IrIn6Ge2O8 in Fm-3m, No. 225
functional: SCAN
remark: doubtful
average DOS within approximately ±0.4 eV of the Fermi level: 0.119 states/eV per atom

Mg2ScV in Pmmm, No. 47, spin-polarized, FM
functional: PW91
average DOS within approximately ±0.4 eV of the Fermi level: 0.940 states/eV per atom
DOS spin polarization near EF: 5.37 %
maximum spin magnetic moment on a single atom: 2.204 μB